According to transition-state theory on r²SCAN+rVV10 (no better than guessing on published processes), the initial uptake of (cyclopentadienyl)tris(dimethylamido)hafnium with no inhibitor on bare Cu(111) against SiOCH (modelled by methylated amorphous SiO2 with 2.8 Si-CH3 and 1.4 OH per nm²) (P_prec = 10 Pa) (remark: this method missed its lab check on sticking probabilities; first steps on ideal surfaces, not a film's selectivity; one patch of a glass that a learned potential made; the slab may have a lower form; this approach missed its lab check on selectivity; uptake on Cu(111) may be too high) has a base-10 logarithm of the uptake rate on Cu(111) relative to SiOCH at 150 °C of 0.0, a base-10 logarithm of the uptake rate on Cu(111) relative to SiOCH at 250 °C of -0.1 and a base-10 logarithm of the uptake rate on Cu(111) relative to SiOCH at 350 °C of -0.3.